DFT results

HfW2ZrN2 (No. 99)
functional: SevenNet-0 (machine-learned potential)
remark: doubtful: it relaxed to a cell whose proportions differ from the given one's by over 8%
min. optical phonon freq. at Γ (imag. as negative): 57.65 cm⁻¹